PBEsol+DMFT predicts that a (100) film of MnGe4Se5 (about 9 Å thick, with Pb for the outermost Ge) has a highest long-lived on-site d-electron moment in the paramagnetic (PM) phase of 4.769 Bohr magnetons and a maximum instantaneous local moment of a d shell of 4.794 Bohr magnetons.

PBEsol+DMFT gives PdPt2Al (space group P4/mmm, tetragonal) a highest long-lived on-site d-electron moment in the paramagnetic (PM) phase of 0.057 Bohr magnetons, a maximum instantaneous local moment of a d shell of 0.787 Bohr magnetons and an effective mass enhancement of 1.030.

PBEsol+DMFT predicts that a (100)-oriented CoPtNi2 surface (space group I4/mmm, tetragonal) (slab thickness = 3.6 Å) has a highest long-lived on-site d-electron moment in the paramagnetic (PM) phase of 1.848 Bohr magnetons and a maximum instantaneous local moment of a d shell of 1.957 Bohr magnetons.

PBEsol+DMFT predicts that S_O (site 3 of 4) in K6CuSi2O8 (space group P-1, triclinic) (x_S = 6.25%) has a highest long-lived on-site d-electron moment in the paramagnetic (PM) phase of 0.817 Bohr magnetons and a maximum instantaneous local moment of a d shell of 0.926 Bohr magnetons.

PBEsol+DMFT gives Os_Fe in B2 iron monoaluminide (1-in-16 replacement) a highest long-lived on-site d-electron moment in the paramagnetic (PM) phase of 0.700 Bohr magnetons and a maximum instantaneous local moment of a d shell of 1.775 Bohr magnetons.

PBEsol+DMFT predicts that Sb_V in MoVTe4 (space group P-3m1, trigonal) (1-in-6 replacement) has a highest long-lived on-site d-electron moment in the paramagnetic (PM) phase of 1.113 Bohr magnetons and a maximum instantaneous local moment of a d shell of 2.221 Bohr magnetons.

PBEsol+DMFT gives trimanganese silicide (space group Pmmn, orthorhombic) a highest long-lived on-site d-electron moment in the paramagnetic (PM) phase of 1.103 Bohr magnetons, a maximum instantaneous local moment of a d shell of 2.237 Bohr magnetons and an effective mass enhancement of 2.218.

PBEsol+DMFT predicts that the (10-11) surface of CoNi (space group R-3m) (8.5 Å film) has a highest long-lived on-site d-electron moment in the paramagnetic (PM) phase of 1.212 Bohr magnetons, a maximum instantaneous local moment of a d shell of 1.748 Bohr magnetons and an effective mass enhancement of 2.755.

PBEsol+DMFT gives Pd5PbBi (space group P4/mmm, tetragonal) a highest long-lived on-site d-electron moment in the paramagnetic (PM) phase of 0.014 Bohr magnetons, a maximum instantaneous local moment of a d shell of 0.665 Bohr magnetons and an effective mass enhancement of 1.025.

PBEsol+DMFT gives CoTiRhSe4 (space group Cm, monoclinic) a highest long-lived on-site d-electron moment in the paramagnetic (PM) phase of 1.659 Bohr magnetons and a maximum instantaneous local moment of a d shell of 1.846 Bohr magnetons.

PBEsol+DMFT predicts that neutral V_Te (next to 2 Mn and 4 Sn) in MnSn4Te5 (space group I4, tetragonal) (30-atom supercell) (remark: not the ground state) has a highest long-lived on-site d-electron moment in the paramagnetic (PM) phase of 4.790 Bohr magnetons and a maximum instantaneous local moment of a d shell of 4.813 Bohr magnetons.

PBEsol+DMFT gives a neutral Fe-on-Co antisite in TaFeCo4 (space group F-43m) (24-atom cell) a highest long-lived on-site d-electron moment in the paramagnetic (PM) phase of 2.311 Bohr magnetons and a maximum instantaneous local moment of a d shell of 2.615 Bohr magnetons.